DFT results

Yb2Bi (space group I4/mmm) by a learned potential, Reuss's bound at 300 K, on a structure that the potential relaxed and DFT didn't → Reuss bulk modulus at 300 K from a machine-learning interatomic potential 33.5 GPa
LaRuGe (space group P4/nmm) by r²SCAN → intrinsic resistivity at 300 K 70 μΩ·cm